Computed values

| Formula | Space group | Functional | Modulus of rigidity [GPa] | E [GPa] |
|---|---|---|---|---|
| Br1 Cl1 F4 V2 | P2/m | r2SCAN+U+rVV10 | 15 | 41 |
| Ga1 Sb2 Sm1 | C222_1 | r2SCAN | 38 | 96 |
| barium metatantalate (BaTa2O6) | Fm-3m | r2SCAN | 100 | 256 |
| double perovskite Ba2ZnMoO6 | - | r2SCAN+U | 63 | 164 |
| Tl2PdAs4Se8 | C2/c | r2SCAN+rVV10 | 8 | 22 |
| As1 Bi1 Se2 | R-3m | PBEsol | 14 | 39 |
| gallium(II) sulfide (GaS) | P2/m | r2SCAN | 17 | 44 |
| O19 Ra4 Re6 | I23 | r2SCAN | 51 | 137 |